Relaxed structures from a DFT study of interstitial Re inside the layer in free-standing monolayer 2H-MoS2

They can include metastable forms and reference structures, such as a clean host or a free molecule. Learned potentials proposed many of the starting structures, and made any amorphous part.

A slab (Mo36ReS72, charge +2, net moment 1 μB), relaxed in r2SCAN+rVV10:
109
Lattice="19.0338 0 0 -9.5169 16.4837 0 0 0 19" pbc="T T F"
S -0.001 2.201 7.775
S -7.611 15.381 7.777
S 7.612 15.383 7.778
S 3.204 1.849 7.995
S 6.367 1.841 7.986
S 9.516 1.836 7.992
S 12.664 1.841 7.986
S 15.827 1.85 7.994
S 4.778 4.594 7.985
S 7.937 4.583 7.991
S 11.094 4.583 7.991
S 14.253 4.595 7.985
S -1.622 4.66 7.986
S 1.621 4.659 7.986
S -3.182 7.349 7.99
S 3.18 7.348 7.989
S 6.349 7.323 7.992
S 9.516 7.318 7.992
S 12.683 7.324 7.992
S -0.001 7.356 7.987
S 7.927 10.048 7.988
S 11.106 10.048 7.988
S -4.745 10.056 7.992
S -1.583 10.076 7.995
S 1.581 10.076 7.995
S 4.744 10.056 7.991
S -6.292 12.749 7.99
S -3.147 12.806 7.99
S -0.001 12.816 7.996
S 3.146 12.806 7.989
S 6.292 12.75 7.99
S 9.516 12.782 7.997
S -4.672 15.557 7.99
S -1.564 15.564 7.991
S 1.563 15.564 7.991
S 4.671 15.557 7.989
Mo 0.002 0 8.339
Mo 6.384 0.006 9.549
Mo 12.648 0.006 9.548
Mo -1.608 2.82 9.521
Mo 1.604 2.819 9.522
Mo 4.781 2.76 9.541
Mo 14.251 2.761 9.54
Mo -0.001 5.536 9.542
Mo 3.197 5.526 9.547
Mo 15.835 5.527 9.546
Mo 6.329 10.951 9.55
Mo 9.516 10.961 9.544
Mo -7.878 13.683 9.526
Mo -4.722 13.715 9.547
Mo 4.722 13.715 9.546
Mo 7.877 13.684 9.526
Mo -6.273 16.463 9.525
Mo 6.272 16.465 9.524
Mo 9.516 0.005 9.554
Mo 7.938 2.755 9.551
Mo 11.093 2.755 9.55
Mo 6.355 5.498 9.55
Mo 9.516 5.494 9.552
Mo 12.677 5.498 9.55
Mo 4.762 8.239 9.553
Mo 7.932 8.23 9.552
Mo 11.1 8.23 9.552
Mo 14.27 8.239 9.554
Mo -1.589 8.252 9.553
Mo 1.588 8.252 9.553
Mo -3.165 10.982 9.555
Mo 0 10.989 9.557
Mo 3.164 10.982 9.555
Mo 12.704 10.951 9.55
Mo -1.577 13.733 9.556
Mo 1.576 13.733 9.555
Re 0.002 -0.001 10.549
S 3.192 1.844 11.065
S 6.358 1.842 11.107
S 9.516 1.839 11.112
S 12.673 1.842 11.107
S 15.839 1.845 11.065
S -1.616 4.636 11.091
S 1.614 4.636 11.091
S 4.773 4.586 11.106
S 7.935 4.582 11.112
S 11.096 4.582 11.112
S 14.258 4.587 11.106
S -3.181 7.34 11.114
S -0.001 7.345 11.113
S 3.179 7.341 11.114
S 6.35 7.322 11.112
S 9.516 7.319 11.113
S 12.682 7.322 11.113
S -4.75 10.058 11.116
S -1.584 10.074 11.116
S 1.583 10.074 11.116
S 4.748 10.058 11.115
S 7.931 10.055 11.109
S 11.101 10.054 11.109
S -6.31 12.766 11.095
S -3.155 12.81 11.116
S 0 12.818 11.117
S 3.155 12.811 11.115
S 6.309 12.767 11.094
S 9.516 12.796 11.068
S -4.694 15.565 11.094
S -1.569 15.567 11.116
S 1.569 15.568 11.115
S 4.694 15.565 11.093
S -0.002 2.133 11.22
S -7.669 15.416 11.225
S 7.67 15.419 11.224

A slab (Mo36ReS72, charge +2, net moment 3 μB), relaxed in r2SCAN+rVV10:
109
Lattice="19.0338 0 0 -9.5169 16.4837 0 0 0 19" pbc="T T F"
S -7.596 15.373 7.75
S 0.002 2.159 7.822
S 7.603 15.375 7.754
S 3.197 1.85 7.979
S 6.369 1.84 7.97
S 9.519 1.833 7.976
S 12.668 1.84 7.969
S 15.84 1.85 7.979
S 4.779 4.59 7.974
S 7.939 4.581 7.977
S 11.098 4.581 7.977
S 14.258 4.59 7.974
S -1.619 4.66 7.965
S 1.622 4.66 7.965
S -3.178 7.345 7.978
S 3.182 7.345 7.978
S 6.351 7.323 7.979
S 9.519 7.316 7.978
S 12.686 7.323 7.979
S 0.002 7.35 7.978
S 7.931 10.049 7.977
S 11.107 10.049 7.977
S -4.743 10.054 7.978
S -1.581 10.074 7.981
S 1.585 10.074 7.981
S 4.747 10.054 7.978
S -6.297 12.75 7.98
S 6.301 12.75 7.979
S -3.147 12.804 7.975
S 0.002 12.813 7.98
S 3.15 12.804 7.975
S 9.519 12.785 7.982
S -4.673 15.556 7.975
S -1.565 15.563 7.977
S 1.569 15.563 7.977
S 4.677 15.556 7.974
Mo 9.522 16.437 8.33
Mo 6.381 0.007 9.534
Mo 9.519 0.003 9.538
Mo 12.656 0.007 9.534
Mo -1.616 2.842 9.514
Mo 1.619 2.842 9.514
Mo 4.784 2.754 9.526
Mo 7.942 2.751 9.536
Mo 11.096 2.751 9.536
Mo 14.253 2.754 9.526
Mo 0.002 5.524 9.531
Mo 3.196 5.522 9.535
Mo 6.356 5.497 9.537
Mo 9.519 5.492 9.538
Mo 12.681 5.497 9.537
Mo 15.841 5.522 9.535
Mo 4.764 8.237 9.541
Mo 7.935 8.229 9.539
Mo 11.102 8.229 9.539
Mo 14.274 8.236 9.541
Mo -1.587 8.251 9.541
Mo 1.591 8.251 9.541
Mo 6.33 10.949 9.538
Mo 12.707 10.949 9.538
Mo -3.164 10.981 9.541
Mo 0.002 10.987 9.542
Mo 3.168 10.981 9.541
Mo 9.519 10.964 9.534
Mo -7.883 13.684 9.52
Mo -4.722 13.714 9.532
Mo -1.575 13.731 9.54
Mo 1.578 13.731 9.54
Mo 4.726 13.714 9.532
Mo 7.886 13.682 9.52
Mo -6.28 16.458 9.509
Mo 6.282 16.459 9.509
Re 9.522 16.419 10.608
S 3.19 1.84 11.052
S 6.361 1.841 11.094
S 9.519 1.835 11.097
S 12.676 1.841 11.094
S 15.847 1.84 11.051
S -1.612 4.638 11.091
S 1.615 4.638 11.091
S 4.776 4.581 11.092
S 7.938 4.579 11.097
S 11.099 4.579 11.097
S 14.261 4.581 11.092
S -3.178 7.339 11.101
S 0.002 7.34 11.098
S 3.181 7.339 11.102
S 6.352 7.32 11.099
S 9.519 7.316 11.099
S 12.685 7.32 11.099
S -4.746 10.056 11.103
S -1.582 10.073 11.103
S 1.586 10.073 11.103
S 4.75 10.056 11.103
S 7.933 10.053 11.096
S 11.104 10.053 11.096
S -6.308 12.764 11.083
S -3.153 12.81 11.101
S 0.002 12.816 11.102
S 3.157 12.81 11.101
S 6.312 12.764 11.083
S 9.519 12.795 11.069
S -4.695 15.562 11.08
S -1.57 15.566 11.099
S 1.574 15.566 11.098
S 4.699 15.562 11.08
S 0.001 2.092 11.189
S 7.642 15.41 11.246
S -7.636 15.408 11.25

A slab (Mo36ReS72, net moment 1 μB), relaxed in r2SCAN+rVV10:
109
Lattice="19.0338 0 0 -9.5169 16.4837 0 0 0 19" pbc="T T F"
S 7.568 15.362 7.712
S 0.006 2.161 7.783
S -7.621 15.399 7.765
S 3.202 1.848 7.986
S 6.366 1.836 7.985
S 9.517 1.832 7.993
S 12.67 1.834 7.987
S 15.842 1.837 7.995
S -1.611 4.644 7.983
S 1.614 4.645 7.983
S 4.772 4.594 7.986
S 7.937 4.583 7.991
S 11.099 4.582 7.992
S 14.265 4.587 7.99
S -3.177 7.343 7.992
S -0.002 7.348 7.991
S 3.174 7.344 7.991
S 6.345 7.327 7.993
S 9.517 7.324 7.993
S 12.687 7.326 7.994
S -4.745 10.059 7.993
S -1.584 10.073 7.996
S 1.576 10.072 7.996
S 4.737 10.056 7.992
S 7.924 10.059 7.988
S 11.105 10.062 7.99
S -6.297 12.764 7.984
S -3.151 12.805 7.99
S -0.005 12.811 7.995
S 3.14 12.801 7.989
S 6.287 12.754 7.99
S 9.513 12.808 7.999
S -4.681 15.559 7.984
S -1.568 15.559 7.99
S 1.561 15.558 7.991
S 4.67 15.553 7.99
Mo 9.473 16.441 8.327
Mo 6.381 0 9.545
Mo 14.258 2.75 9.539
Mo -1.607 2.816 9.524
Mo 1.618 2.81 9.517
Mo 4.778 2.757 9.535
Mo 7.938 2.753 9.547
Mo 11.097 2.751 9.548
Mo -3.185 5.52 9.548
Mo -0.001 5.526 9.543
Mo 3.187 5.523 9.545
Mo 6.352 5.499 9.548
Mo 9.517 5.496 9.549
Mo 12.683 5.497 9.549
Mo 7.931 8.237 9.549
Mo 11.102 8.237 9.549
Mo -6.327 10.964 9.548
Mo 6.321 10.955 9.548
Mo 9.512 10.977 9.54
Mo -7.874 13.69 9.525
Mo -4.727 13.718 9.543
Mo 4.713 13.71 9.544
Mo 7.865 13.697 9.524
Mo -6.274 16.478 9.516
Mo 3.129 16.482 9.547
Mo 6.277 16.454 9.521
Mo -4.759 8.241 9.553
Mo -1.588 8.249 9.554
Mo 1.584 8.249 9.554
Mo 4.755 8.239 9.553
Mo -3.165 10.982 9.554
Mo -0.004 10.985 9.557
Mo 3.156 10.979 9.554
Mo -1.579 13.73 9.553
Mo 1.57 13.727 9.554
Mo -0.003 16.482 9.552
Re 9.467 16.434 10.57
S 3.189 1.839 11.061
S 6.355 1.838 11.1
S 9.516 1.835 11.106
S 12.678 1.835 11.103
S 15.851 1.83 11.062
S -1.605 4.62 11.096
S 1.608 4.617 11.091
S 4.769 4.583 11.1
S 7.935 4.582 11.105
S 11.1 4.581 11.106
S 14.268 4.578 11.1
S -3.177 7.336 11.112
S -0.002 7.337 11.111
S 3.174 7.335 11.112
S 6.347 7.324 11.107
S 9.517 7.324 11.106
S 12.685 7.324 11.107
S -4.751 10.063 11.112
S -1.586 10.072 11.116
S 1.578 10.07 11.115
S 4.743 10.059 11.113
S 7.929 10.065 11.103
S 11.099 10.068 11.101
S -6.313 12.782 11.097
S -3.16 12.812 11.112
S -0.005 12.814 11.115
S 3.148 12.807 11.114
S 6.303 12.772 11.092
S 9.512 12.817 11.062
S -4.709 15.568 11.088
S -1.575 15.564 11.112
S 1.566 15.562 11.112
S 4.695 15.56 11.089
S 0.007 2.088 11.218
S -7.68 15.437 11.235
S 7.626 15.398 11.288

A slab (Mo36ReS72, net moment 3 μB), relaxed in r2SCAN+rVV10:
109
Lattice="19.0338 0 0 -9.5169 16.4837 0 0 0 19" pbc="T T F"
S -0.001 2.202 7.781
S -7.61 15.38 7.78
S 7.609 15.381 7.779
S 3.187 1.839 7.982
S 6.36 1.835 7.975
S 9.517 1.832 7.98
S 12.673 1.835 7.975
S 15.846 1.839 7.982
S 4.77 4.589 7.975
S 7.935 4.58 7.978
S 11.098 4.58 7.978
S 14.263 4.589 7.975
S -1.617 4.664 7.973
S 1.617 4.664 7.973
S -3.177 7.349 7.977
S 3.177 7.349 7.977
S 6.346 7.324 7.98
S 9.516 7.32 7.978
S 12.687 7.324 7.979
S 0 7.358 7.976
S -4.74 10.056 7.977
S -1.58 10.076 7.981
S 1.58 10.076 7.982
S 4.74 10.057 7.978
S 7.926 10.057 7.975
S 11.107 10.056 7.975
S -6.285 12.749 7.973
S -3.144 12.803 7.976
S 0 12.813 7.982
S 3.144 12.803 7.976
S 6.286 12.75 7.974
S 9.517 12.803 7.982
S -4.669 15.551 7.973
S -1.563 15.559 7.977
S 1.563 15.559 7.978
S 4.669 15.551 7.974
Mo 0 -0.001 8.336
Mo 9.517 -0.001 9.539
Mo -1.601 2.836 9.513
Mo 1.6 2.834 9.513
Mo 4.771 2.754 9.526
Mo 7.936 2.751 9.535
Mo 11.097 2.751 9.535
Mo 14.262 2.754 9.526
Mo -3.192 5.531 9.534
Mo 0 5.543 9.532
Mo 3.191 5.531 9.535
Mo 6.351 5.496 9.535
Mo 9.516 5.493 9.536
Mo 12.682 5.496 9.535
Mo -4.759 8.241 9.539
Mo 4.758 8.241 9.539
Mo 7.931 8.234 9.535
Mo 11.102 8.234 9.535
Mo -1.587 8.255 9.541
Mo 1.586 8.255 9.541
Mo -6.322 10.952 9.534
Mo -3.16 10.981 9.541
Mo 0 10.988 9.543
Mo 3.16 10.981 9.541
Mo 6.322 10.953 9.535
Mo 9.517 10.973 9.526
Mo -7.861 13.678 9.513
Mo -4.716 13.711 9.532
Mo -1.574 13.729 9.541
Mo 1.574 13.729 9.541
Mo 4.716 13.711 9.532
Mo 7.861 13.68 9.513
Mo -6.262 16.451 9.513
Mo -3.13 16.481 9.535
Mo 3.131 16.481 9.535
Mo 6.263 16.451 9.513
Re 0 -0.001 10.621
S 3.179 1.834 11.052
S 6.352 1.837 11.089
S 9.517 1.835 11.094
S 12.681 1.837 11.089
S 15.854 1.835 11.053
S -1.612 4.643 11.083
S 1.611 4.642 11.083
S 4.768 4.581 11.089
S 7.934 4.58 11.093
S 11.099 4.58 11.093
S 14.265 4.582 11.089
S -3.178 7.343 11.1
S 0 7.349 11.101
S 3.177 7.343 11.101
S 6.349 7.322 11.094
S 9.517 7.321 11.093
S 12.685 7.323 11.094
S -4.745 10.059 11.1
S -1.582 10.075 11.103
S 1.582 10.075 11.103
S 4.746 10.059 11.101
S 7.933 10.062 11.089
S 11.101 10.062 11.089
S -6.301 12.765 11.083
S -3.152 12.808 11.101
S 0 12.815 11.103
S 3.152 12.808 11.101
S 6.302 12.766 11.083
S 9.517 12.812 11.052
S -4.691 15.557 11.083
S -1.568 15.562 11.101
S 1.568 15.563 11.101
S 4.691 15.557 11.083
S -0.001 2.144 11.217
S -7.66 15.409 11.218
S 7.66 15.41 11.221

A slab (Mo36ReS72, charge +1), relaxed in r2SCAN+rVV10:
109
Lattice="19.0338 0 0 -9.5169 16.4837 0 0 0 19" pbc="T T F"
S -0.001 2.195 7.738
S -7.615 15.381 7.746
S 7.616 15.383 7.746
S 3.201 1.844 8
S 6.366 1.836 7.998
S 9.516 1.834 8.007
S 12.667 1.837 7.998
S 15.831 1.846 7.999
S -1.618 4.649 7.989
S 1.616 4.648 7.988
S 4.776 4.592 7.994
S 7.937 4.582 8.006
S 11.096 4.583 8.007
S 14.257 4.594 7.996
S -3.181 7.348 8.002
S 3.179 7.347 7.999
S 6.349 7.325 8.006
S 9.517 7.32 8.01
S 12.684 7.326 8.009
S -0.001 7.355 7.995
S -4.746 10.06 8.009
S -1.584 10.078 8.009
S 1.581 10.078 8.007
S 4.746 10.06 8.005
S 7.927 10.053 8.004
S 11.107 10.053 8.006
S -6.3 12.759 8.004
S -3.15 12.807 8.006
S -0.001 12.816 8.011
S 3.149 12.807 8.003
S 6.3 12.76 8.001
S 9.517 12.786 8.01
S -4.684 15.556 8
S -1.567 15.562 8.007
S 1.566 15.562 8.005
S 4.684 15.557 7.998
Mo 0.001 -0.001 8.317
Mo -1.603 2.805 9.52
Mo 1.601 2.804 9.521
Mo 4.777 2.758 9.547
Mo 14.256 2.758 9.547
Mo 0 5.53 9.545
Mo -7.889 13.693 9.534
Mo 7.889 13.694 9.533
Mo -6.287 16.467 9.529
Mo 6.287 16.469 9.527
Mo 6.377 0.002 9.561
Mo 9.517 0.002 9.568
Mo 12.656 0.002 9.559
Mo 7.937 2.752 9.563
Mo 11.096 2.753 9.563
Mo 3.19 5.521 9.552
Mo 6.352 5.497 9.561
Mo 9.516 5.494 9.567
Mo 12.68 5.497 9.563
Mo 15.843 5.522 9.554
Mo 4.76 8.24 9.564
Mo 7.932 8.233 9.567
Mo 11.101 8.233 9.569
Mo 14.273 8.24 9.568
Mo -1.587 8.251 9.563
Mo 1.587 8.251 9.561
Mo -3.165 10.983 9.571
Mo 0 10.989 9.57
Mo 3.164 10.983 9.567
Mo 6.33 10.959 9.563
Mo 9.516 10.967 9.558
Mo 12.703 10.959 9.566
Mo -4.728 13.718 9.56
Mo -1.578 13.732 9.57
Mo 1.577 13.732 9.568
Mo 4.727 13.718 9.556
Re 0.002 -0.001 10.529
S 3.183 1.841 11.066
S 6.352 1.839 11.115
S 9.516 1.836 11.123
S 12.681 1.838 11.115
S 15.849 1.841 11.066
S -1.607 4.619 11.092
S 1.606 4.619 11.092
S 4.766 4.583 11.111
S 7.932 4.58 11.123
S 11.1 4.58 11.123
S 14.267 4.582 11.113
S -3.175 7.335 11.123
S 0 7.338 11.118
S 3.175 7.335 11.12
S 6.346 7.322 11.122
S 9.515 7.32 11.127
S 12.686 7.321 11.125
S -4.75 10.061 11.13
S -1.583 10.072 11.128
S 1.584 10.072 11.126
S 4.749 10.062 11.126
S 7.93 10.061 11.121
S 11.102 10.061 11.123
S -6.32 12.782 11.107
S -3.159 12.813 11.13
S 0.001 12.817 11.13
S 3.159 12.813 11.126
S 6.319 12.782 11.104
S 9.516 12.806 11.077
S -4.713 15.568 11.103
S -1.574 15.567 11.128
S 1.574 15.567 11.126
S 4.713 15.568 11.1
S -0.001 2.117 11.251
S -7.683 15.427 11.262
S 7.684 15.429 11.26

A slab (Mo36ReS72, charge +1, net moment 2 μB), relaxed in r2SCAN+rVV10:
109
Lattice="19.0338 0 0 -9.5169 16.4837 0 0 0 19" pbc="T T F"
S 7.562 15.357 7.728
S 0.002 2.166 7.811
S -7.625 15.395 7.799
S 3.204 1.848 7.981
S 6.366 1.838 7.978
S 9.516 1.834 7.984
S 12.667 1.837 7.977
S 15.838 1.839 7.987
S 4.775 4.593 7.978
S 7.936 4.582 7.982
S 11.096 4.581 7.981
S 14.259 4.588 7.979
S -1.617 4.66 7.973
S 1.619 4.654 7.977
S -3.18 7.346 7.98
S 3.177 7.346 7.981
S 6.347 7.324 7.983
S 9.516 7.32 7.982
S 12.684 7.323 7.982
S -0.001 7.353 7.98
S -4.744 10.055 7.981
S -1.583 10.074 7.985
S 1.578 10.073 7.986
S 4.739 10.054 7.983
S 7.925 10.053 7.978
S 11.103 10.056 7.979
S 6.283 12.745 7.984
S -6.287 12.752 7.974
S -3.147 12.805 7.98
S -0.003 12.812 7.986
S 3.139 12.801 7.979
S 9.513 12.801 7.989
S -4.673 15.558 7.979
S -1.565 15.561 7.981
S 1.56 15.56 7.982
S 4.662 15.553 7.985
Mo 9.465 16.441 8.339
Mo 6.385 0.001 9.539
Mo 9.514 0.001 9.544
Mo 12.642 0.003 9.54
Mo -1.61 2.834 9.516
Mo 1.617 2.818 9.514
Mo 4.779 2.758 9.531
Mo 7.938 2.754 9.54
Mo 11.095 2.753 9.54
Mo 14.255 2.752 9.531
Mo -0.002 5.533 9.534
Mo 3.193 5.527 9.538
Mo 6.354 5.497 9.54
Mo 9.516 5.494 9.541
Mo 12.68 5.496 9.539
Mo 15.841 5.526 9.537
Mo 4.758 8.238 9.544
Mo 7.931 8.233 9.54
Mo 11.1 8.233 9.539
Mo 14.272 8.239 9.542
Mo -1.589 8.251 9.544
Mo 1.586 8.25 9.545
Mo 6.324 10.948 9.54
Mo -3.164 10.981 9.544
Mo -0.003 10.986 9.547
Mo 3.158 10.98 9.546
Mo 9.511 10.971 9.532
Mo 12.707 10.954 9.538
Mo -7.862 13.675 9.518
Mo -4.723 13.714 9.535
Mo -1.578 13.731 9.545
Mo 1.571 13.728 9.546
Mo 4.71 13.708 9.537
Mo 7.86 13.697 9.519
Mo 6.276 16.446 9.517
Mo -6.268 16.473 9.514
Re 9.463 16.438 10.582
S 3.191 1.841 11.06
S 6.358 1.839 11.096
S 9.516 1.837 11.1
S 12.675 1.839 11.097
S 15.846 1.834 11.056
S -1.613 4.639 11.088
S 1.613 4.631 11.084
S 4.772 4.585 11.095
S 7.936 4.582 11.099
S 11.098 4.581 11.099
S 14.262 4.581 11.093
S -3.181 7.34 11.103
S -0.001 7.343 11.103
S 3.176 7.339 11.105
S 6.349 7.322 11.1
S 9.517 7.321 11.099
S 12.683 7.322 11.099
S -4.749 10.057 11.103
S -1.586 10.072 11.106
S 1.579 10.071 11.107
S 4.744 10.056 11.105
S 7.931 10.058 11.097
S 11.099 10.061 11.093
S -6.303 12.765 11.089
S -3.156 12.809 11.104
S -0.004 12.814 11.107
S 3.147 12.805 11.108
S 6.299 12.761 11.085
S 9.512 12.809 11.056
S -4.697 15.564 11.084
S -1.571 15.564 11.106
S 1.564 15.563 11.106
S 4.684 15.559 11.083
S -0.001 2.104 11.183
S -7.679 15.423 11.196
S 7.616 15.388 11.272

A slab (Mo36ReS72, charge +2, net moment 1 μB), relaxed in HSE06:
109
Lattice="18.902 0 0 -9.451 16.3696 0 0 0 19" pbc="T T F"
S 0.001 2.198 7.788
S -7.548 15.272 7.78
S 7.551 15.273 7.782
S 3.187 1.841 8.008
S 6.326 1.831 8.001
S 9.452 1.825 8.008
S 12.577 1.83 8
S 15.717 1.842 8.007
S -1.609 4.63 8.004
S 1.612 4.63 8.006
S 4.747 4.564 8.005
S 7.884 4.552 8.011
S 11.019 4.551 8.009
S 14.157 4.564 8.003
S -3.156 7.296 8.007
S 0.002 7.304 8.007
S 3.159 7.296 8.01
S 6.305 7.271 8.011
S 9.451 7.264 8.008
S 12.598 7.27 8.008
S -4.708 9.982 8.001
S -1.568 10.003 8.008
S 1.572 10.003 8.01
S 4.711 9.982 8.005
S 7.872 9.974 7.998
S 11.031 9.974 7.997
S -6.246 12.659 7.994
S -3.122 12.715 7.997
S 0.002 12.725 8.006
S 3.125 12.715 7.999
S 6.248 12.659 7.995
S 9.451 12.689 8.001
S -4.635 15.451 7.996
S -1.55 15.457 8.001
S 1.553 15.456 8.001
S 4.638 15.45 7.997
Mo 0.002 0.001 8.345
Mo 4.75 2.741 9.549
Mo 14.154 2.741 9.548
Mo -1.594 2.8 9.53
Mo 1.595 2.8 9.53
Mo 9.452 10.885 9.542
Mo 12.618 10.875 9.548
Mo -7.822 13.588 9.52
Mo -4.688 13.62 9.543
Mo 4.69 13.62 9.544
Mo 7.823 13.588 9.521
Mo -6.228 16.348 9.524
Mo 6.23 16.35 9.524
Mo 6.342 0.004 9.551
Mo 9.452 0.003 9.558
Mo 12.562 0.005 9.551
Mo 7.885 2.735 9.56
Mo 11.019 2.735 9.559
Mo 0.001 5.498 9.554
Mo 3.176 5.488 9.559
Mo 6.313 5.459 9.563
Mo 9.452 5.456 9.563
Mo 12.592 5.459 9.56
Mo 15.728 5.489 9.557
Mo -1.576 8.194 9.563
Mo 1.578 8.194 9.564
Mo 4.73 8.182 9.563
Mo 7.879 8.173 9.559
Mo 11.025 8.173 9.557
Mo 14.174 8.182 9.56
Mo -3.141 10.906 9.557
Mo 0.001 10.913 9.562
Mo 3.144 10.906 9.559
Mo 6.286 10.875 9.551
Mo -1.564 13.637 9.556
Mo 1.567 13.637 9.557
Re 0.003 -0.001 10.533
S 3.173 1.827 11.062
S 6.316 1.825 11.105
S 9.452 1.823 11.111
S 12.588 1.826 11.105
S 15.731 1.828 11.062
S 7.883 4.549 11.115
S 11.022 4.549 11.114
S -1.604 4.603 11.093
S 1.605 4.603 11.095
S 4.742 4.553 11.11
S 14.162 4.554 11.107
S -3.157 7.291 11.115
S 0 7.295 11.116
S 3.159 7.291 11.118
S 6.308 7.273 11.114
S 9.453 7.27 11.113
S 12.597 7.273 11.111
S -4.716 9.991 11.11
S -1.573 10.007 11.113
S 1.574 10.007 11.115
S 4.718 9.992 11.113
S 7.879 9.988 11.103
S 11.027 9.988 11.101
S -6.265 12.678 11.083
S -3.134 12.723 11.107
S 0.001 12.73 11.111
S 3.136 12.723 11.109
S 6.267 12.679 11.084
S 9.452 12.707 11.055
S -4.661 15.454 11.084
S -1.558 15.457 11.109
S 1.56 15.458 11.11
S 4.663 15.456 11.085
S 0 2.128 11.22
S -7.605 15.301 11.212
S 7.609 15.303 11.212

A slab (Mo36ReS72, charge +1), relaxed in HSE06:
109
Lattice="18.902 0 0 -9.451 16.3696 0 0 0 19" pbc="T T F"
S -7.555 15.277 7.741
S 7.558 15.278 7.746
S 0 2.192 7.755
S 3.176 1.838 8.011
S 6.319 1.826 7.996
S 9.452 1.821 8
S 12.584 1.825 7.998
S 15.726 1.837 8.013
S 7.88 4.55 8
S 11.023 4.549 7.999
S -1.601 4.614 8.009
S 1.603 4.614 8.01
S 4.738 4.561 8.003
S 14.166 4.56 8.001
S -3.151 7.291 8.005
S 0.002 7.298 8.009
S 3.154 7.292 8.01
S 6.3 7.272 8.004
S 9.45 7.267 7.996
S 12.602 7.271 7.998
S -4.708 9.987 7.994
S -1.567 10.002 8.005
S 1.573 10.002 8.009
S 4.711 9.988 8.003
S 7.87 9.983 7.991
S 11.031 9.982 7.987
S -6.256 12.674 7.988
S -3.125 12.718 7.991
S 0.003 12.725 8.003
S 3.13 12.717 7.999
S 6.257 12.674 7.996
S 9.449 12.7 8
S -4.652 15.453 7.992
S -1.555 15.455 7.996
S 1.559 15.455 7.999
S 4.656 15.452 8
Mo 0.003 0.002 8.325
Mo 6.334 0.001 9.545
Mo 12.57 0.002 9.549
Mo 4.745 2.738 9.545
Mo 7.883 2.733 9.549
Mo 11.02 2.733 9.55
Mo 14.158 2.739 9.546
Mo -1.59 2.784 9.533
Mo 1.591 2.784 9.533
Mo 9.452 5.456 9.548
Mo 12.594 5.459 9.55
Mo 7.878 8.176 9.547
Mo 11.026 8.176 9.543
Mo -6.285 10.883 9.538
Mo -3.142 10.907 9.549
Mo 6.288 10.884 9.547
Mo 9.452 10.89 9.533
Mo -7.834 13.599 9.515
Mo -4.694 13.623 9.536
Mo -1.566 13.637 9.549
Mo 4.696 13.623 9.545
Mo 7.836 13.6 9.52
Mo -6.243 16.353 9.521
Mo 6.246 16.355 9.526
Mo 9.452 0.001 9.551
Mo -3.167 5.483 9.556
Mo 0.001 5.491 9.558
Mo 3.169 5.483 9.559
Mo 6.309 5.459 9.553
Mo -4.726 8.184 9.551
Mo -1.575 8.193 9.56
Mo 1.577 8.193 9.564
Mo 4.728 8.184 9.558
Mo 0.001 10.912 9.558
Mo 3.144 10.907 9.557
Mo 1.568 13.637 9.554
Re -9.446 16.367 10.518
S 9.454 12.712 11.049
S 3.168 1.822 11.06
S 6.314 1.823 11.097
S 9.451 1.823 11.1
S 12.589 1.825 11.099
S 15.735 1.826 11.062
S 7.883 4.549 11.1
S -1.599 4.588 11.095
S 1.599 4.587 11.096
S 4.741 4.551 11.103
S 11.022 4.55 11.099
S 14.163 4.554 11.102
S -3.158 7.29 11.109
S 0 7.293 11.116
S 3.158 7.289 11.114
S 6.309 7.273 11.103
S 9.453 7.272 11.096
S 12.596 7.275 11.097
S -4.719 9.995 11.098
S -1.574 10.008 11.107
S 1.574 10.008 11.112
S 4.721 9.995 11.107
S 7.88 9.991 11.092
S 11.027 9.991 11.088
S -6.275 12.69 11.074
S -3.138 12.724 11.098
S -0.001 12.731 11.105
S 3.138 12.725 11.106
S 6.279 12.691 11.082
S -4.676 15.455 11.078
S -1.562 15.457 11.101
S 1.562 15.458 11.104
S 4.68 15.458 11.085
S -7.617 15.308 11.246
S 0 2.109 11.259
S 7.624 15.312 11.25
